Simulation summary

Crystal & Case & Functional & Remark & Result \\
\hline
gas-phase reaction HfCl3(OtBu) → HfCl3 + OtBu & - & PBE0-D3(BJ) & not checked against measurements & bond-breaking enthalpy at 298 K 508.1 kJ/mol; ΔS of reaction at T = 298 K and p = 1 bar 178 J/(mol K) \\
gas-phase reaction Hf(MeCp)2Me(OMe) → Hf(MeCp)2(OMe) + Me & - & ωB97M-V//PBE0-D3(BJ) & not checked against measurements & bond-breaking enthalpy at 298 K 280.3 kJ/mol; reaction free energy at 298 K and 1 bar 230 kJ/mol; reaction free energy at 500 K and 1 bar 196 kJ/mol; reaction free energy at 700 K and 1 bar 163 kJ/mol \\
gas-phase reaction SeCl(OSiMe3) → SeCl + OSiMe3 & - & PBE0-D3(BJ) & not checked against measurements & bond-breaking enthalpy at 298 K 269.4 kJ/mol; ΔS of reaction at T = 298 K and p = 1 bar 162 J/(mol K) \\
gas-phase reaction SiCl → Si + Cl & - & ωB97M-V//PBE0-D3(BJ) & - & bond-breaking enthalpy at 298 K 434.1 kJ/mol; reaction free energy at 298 K and 1 bar 406 kJ/mol; reaction free energy at 500 K and 1 bar 386 kJ/mol; reaction free energy at 700 K and 1 bar 366 kJ/mol \\
the gas-phase reaction HfEt(NMe2)3 → HfEt(NMe2)2 + NMe2 & - & ωB97M(2)//PBE0-D3(BJ) & not checked against measurements & bond-breaking enthalpy at 298 K 413.7 kJ/mol \\
the gas-phase reaction GeCl3(OAc) → GeCl3 + OAc & - & ωB97M-V//PBE0-D3(BJ) & not checked against measurements & bond-breaking enthalpy at 298 K 369.7 kJ/mol; reaction free energy at 298 K and 1 bar 313 kJ/mol; reaction free energy at 500 K and 1 bar 272 kJ/mol; reaction free energy at 700 K and 1 bar 233 kJ/mol \\
gas-phase reaction NiCl2(CO) → NiCl2 + CO & - & PBE0-D3(BJ) & this method missed its lab check; a ground state's spin is unsure & bond-breaking enthalpy at 298 K 59.3 kJ/mol; ΔS of reaction at T = 298 K and p = 1 bar 117 J/(mol K) \\
gas-phase reaction SnCl3(O2CH) → SnCl3 + O2CH & - & r²SCAN-D4//PBE0-D3(BJ) & not checked against measurements & bond-breaking enthalpy at 298 K 309.5 kJ/mol \\
gas-phase reaction AlH2(SMe) → AlH2 + SMe & - & PBE0-D3(BJ) & not checked against measurements & bond-breaking enthalpy at 298 K 367.4 kJ/mol; ΔS of reaction at T = 298 K and p = 1 bar 150 J/(mol K) \\
gas-phase reaction PF5 → PF4 + F & - & r²SCAN-D4//PBE0-D3(BJ) & - & bond-breaking enthalpy at 298 K 526.9 kJ/mol \\
gas-phase reaction SiH2(NCMe) → SiH2 + MeCN & NCMe: acetonitrile & r²SCAN-D4//PBE0-D3(BJ) & not checked against measurements & bond-breaking enthalpy at 298 K 116.5 kJ/mol \\
the gas-phase reaction Cu(dmap)2 → Cu(dmap) + dmap & dmap: 1-dimethylamino-2-propoxo & ωB97M-V//PBE0-D3(BJ) & not checked against measurements & bond-breaking enthalpy at 298 K 357.7 kJ/mol; reaction free energy at 298 K and 1 bar 291 kJ/mol; reaction free energy at 500 K and 1 bar 244 kJ/mol; reaction free energy at 700 K and 1 bar 197 kJ/mol \\
gas-phase reaction CH3Cl → CH2Cl + H & - & ωB97M(2)//PBE0-D3(BJ) & - & bond-breaking enthalpy at 298 K 416.4 kJ/mol \\
the gas-phase reaction Al(NMe2)(OH)2 → Al(OH)2 + NMe2 & - & r²SCAN-D4//PBE0-D3(BJ) & not checked against measurements & bond-breaking enthalpy at 298 K 353.2 kJ/mol \\
gas-phase reaction Ru(C2H4)(CO)4 → Ru(CO)4 + C2H4 & - & ωB97M(2)//PBE0-D3(BJ) & this method missed its lab check & bond-breaking enthalpy at 298 K 136.8 kJ/mol \\
gas-phase reaction TiCpEt3 → TiCpEt2 + Et & - & CCSD(T)//PBE0-D3(BJ) & - & bond-breaking enthalpy at 298 K 222.9 kJ/mol \\
gas-phase reaction WF2 → WF + F & - & ωB97M-V//PBE0-D3(BJ) & spin-orbit coupling is treated only roughly; a ground state's spin is unsure & bond-breaking enthalpy at 298 K 610.6 kJ/mol; reaction free energy at 298 K and 1 bar 568 kJ/mol; reaction free energy at 500 K and 1 bar 537 kJ/mol; reaction free energy at 700 K and 1 bar 506 kJ/mol \\
gas-phase reaction W(CO)5(CNMe) → W(CO)4(CNMe) + CO & CNMe: methyl isocyanide & r²SCAN-D4//PBE0-D3(BJ) & this method missed its lab check & bond-breaking enthalpy at 298 K 198.6 kJ/mol \\
gas-phase reaction MoF5(NCO) → MoF5 + NCO & - & r²SCAN-D4//PBE0-D3(BJ) & not checked against measurements & bond-breaking enthalpy at 298 K 276.0 kJ/mol \\
gas-phase reaction PbCl4 → PbCl3 + Cl & - & r²SCAN-D4//PBE0-D3(BJ) & - & bond-breaking enthalpy at 298 K 238.6 kJ/mol \\
gas-phase reaction ZnHPh → ZnH + Ph & - & CCSD(T)//PBE0-D3(BJ) & not checked against measurements & bond-breaking enthalpy at 298 K 362.5 kJ/mol \\
gas-phase reaction TiF3(OH) → TiF2(OH) + F & - & ωB97M(2)//PBE0-D3(BJ) & - & bond-breaking enthalpy at 298 K 553.4 kJ/mol \\
gas-phase reaction BiH2(NEt2) → BiH2 + NEt2 & - & ωB97M-V//PBE0-D3(BJ) & not checked against measurements & bond-breaking enthalpy at 298 K 152.9 kJ/mol; reaction free energy at 298 K and 1 bar 102 kJ/mol; reaction free energy at 500 K and 1 bar 67 kJ/mol; reaction free energy at 700 K and 1 bar 34 kJ/mol \\
gas-phase reaction SiCl3(NiPr2) → SiCl3 + NiPr2 & - & ωB97M-V//PBE0-D3(BJ) & not checked against measurements & bond-breaking enthalpy at 298 K 406.7 kJ/mol; reaction free energy at 298 K and 1 bar 346 kJ/mol; reaction free energy at 500 K and 1 bar 303 kJ/mol; reaction free energy at 700 K and 1 bar 261 kJ/mol \\